First-principles data

| formula | symmetry | functional | atomic volume [Å³/atom] |
|---|---|---|---|
| Cs₂O₁₆S₅ | P2₁ | r2SCAN | 17 |
| Al₃Au₂Sc₃ | P-62m | r2SCAN | 19 |
| As₂AuFr₂Pd₂ | C2/m | r2SCAN+rVV10 | 32 |
| Ca₃Fe₂O₆ | I4/mmm | r2SCAN+U | 12 |